Computed values

With HSE06, we obtain for Zn_La in hexagonal La2O3 [P-3m1] (charge +1, spin 1, about Cs symmetry, nucleus: La with 7 O at 2.34 to 2.79 Å, 2.79 Å from the atom with the most spin, mean of 2 alike) (remark: a lower, rearranged state exists; the isotropic part lacks core polarization) a principal ¹³⁹La hyperfine coupling of smallest magnitude of -4.97 MHz, a middle eigenvalue of the ¹³⁹La hyperfine interaction tensor (ordered by absolute value) of -5.85 MHz and a lanthanum-139 principal hyperfine constant Azz (largest in magnitude) of -7.03 MHz.